{"compound": "ScAuS2", "space_group": "R-3m", "system": "wavelength: 700, thickness: 2000, diameter: 50, bias: 3, gap: HSE06, bands: semilocal", "method": "a photodiode's simulation (drift-diffusion, with HSE06's gap and AMSET on r²SCAN's bands)", "quantum efficiency at 700 nm [%]": 0.00, "bandwidth-efficiency product [GHz]": 0.00}